{"formula": "MgZnO2, Pmc2₁ phase, with 6.25% of Zn replaced by W (1.3 × 10^21 cm^-3)", "case": "ordered alloy, periodic array of neutral dopants, at the undoped r2SCAN lattice, site symmetry 1, no spin-orbit coupling", "xc": "HSE06 on r2SCAN geometries", "remark": "not checked against measurements; another form is close in energy, and other methods may prefer it", "calculated mean energy of the second-lowest majority-spin impurity band in the gap above the valence band edge [eV]": 2.44, "calculated lower edge of the second-lowest majority-spin in-gap impurity band relative to the valence band maximum [eV]": 2.24, "calculated top edge of the second-lowest spin-majority impurity band in the band gap relative to the valence band maximum [eV]": 2.49, "filling fraction of the second-lowest in-gap impurity band in the majority-spin channel [%]": 100, "localisation on W of the next-to-lowest majority-spin impurity band in the gap [%]": 31, "contribution from atoms neighbouring the W impurity to the second-lowest-lying majority-spin defect band in the gap [%]": 21}